First-principles data

When MoCu3 (Pbcm) is calculated with r2SCAN meta-GGA, the formation energy is 0.05 eV per atom.
When Y4Zr4O5N4I6 (I-4m2, No. 119) is calculated with r²SCAN+rVV10, the formation energy is -2.47 eV per atom.
In the lab, NbFe2 (P63/mmc) shows a formation enthalpy of -11.1 kcal/mol, or -0.16 eV/atom (298 K). We ran r²SCAN+rVV10 on NbFe2 (I4/mmm, No. 139) and found that its formation energy is 0.03 eV per atom.
We ran r2SCAN meta-GGA on MgHf2Ta2C2 (P3m1, No. 156) and found that its formation energy is -0.61 eV per atom.